[r²SCAN+rVV10] La4As3Te (space group Pmmm): field gradient Vzz (Te) = -4.47 ×10²¹ V/m², field gradient's asymmetry (Te) = 0.12
[r2SCAN meta-GGA] SrYCu2 (space group P4/mmm): field gradient Vzz (Sr) = -5.09 ×10²¹ V/m², field gradient's asymmetry (Sr) = 0.00, quadrupole coupling size (Sr) = 37.6 MHz, highest NQR line (Sr) = 6.26 MHz, field gradient Vzz (Y) = 5.53 ×10²¹ V/m², field gradient's asymmetry (Y) = 0.00